gaseous Ph⁻, singlet, anion of: phenyl radical by ωB97X-D3(BJ) => r_min(C–C bond) 1.397 angstrom, C-C bond length (max.) 1.415 angstrom, internuclear distance of the C–H bond 1.095 angstrom